## Ba4Ta2O9 [#176], interstitial Mg (Mg_i)
DFT-r2SCAN results
Eb of one added Mg atom: -1.94 eV
single-Mg insertion potential: -0.97 V
ΔV on adding one Mg atom: -53.4 Å3
net spin moment change of the simulation cell after inserting one magnesium atom: 0.00 Bohr magnetons

## Mg2Pt6B [#123], Mg self-interstitial (Mg_i)
DFT-r2SCAN results
remark: with one Pt atom pushed out of its site, with the framework broken
Eb of one added Mg atom: -1.04 eV

## Sc6CN2 [C2/m], interstitial Mg
DFT-r2SCAN results
Eb of one added Mg atom: -3.98 eV
single-Mg insertion potential: -1.99 V
ΔV on adding one Mg atom: 24.9 Å3
net spin moment change of the simulation cell after inserting one magnesium atom: 0.00 Bohr magnetons